First-principles data

clean Co(0001), reaction HfCp2Me2 → Hf(C5H5)2Me* + Me* (HfCp2Me2 = bis(cyclopentadienyl)dimethylhafnium), lateral cell area: 0.84 nm² by optB88-vdW//r2SCAN+rVV10 (remark: r2SCAN+rVV10 missed its lab check on barriers; an approximate top, which may be no true saddle; crowded by its periodic images) → energy barrier with respect to the adsorbed state 0.30 eV, E_TS − E(separated reactants) -0.74 eV
hydroxylated m-HfO2(-111) (2.3 terminal OH/nm², 2.3 bridging OH/nm²), reaction Mo(CO)6 → Mo(CO)5* + CO, lateral cell area: 1.31 nm² by HSE06-D3(BJ)//r2SCAN+rVV10 (remark: r2SCAN+rVV10 missed its lab check on barriers) → energy barrier with respect to the adsorbed state 1.31 eV, E_TS − E(separated reactants) 0.33 eV